Calculated properties

Task: estimate the PBE result for BeAu4O6 (space group No. 166).
Answer: effective mass of electrons 1.10 m_0

Q: What does PBEsol give for CoNiCu (space group No. 44) (+3% isotropic strain within the (100) plane)?
A: The near-Fermi-level density of states (DOS, window half-width ≈ 0.2 eV) is 1.206 states/eV per atom, the average Fermi velocity is 2.292 10⁵ m/s, the spin polarization near the Fermi level is -73.72 %, the maximum local spin moment is 1.689 Bohr magnetons, the strain energy per atom is 21.88 meV per atom and the mean in-plane stress σ∥ (positive = tensile) is 10.61 GPa.